crystal; space group; case; method; WF [eV]
(110) Ti2CoGa surface; P4/mmm, #123; 7.8 Å thick film; v2-sregTM; 4.27
(11-20) PdNi surface; P3m1, #156; 7.9 Å thick film; WC; 4.53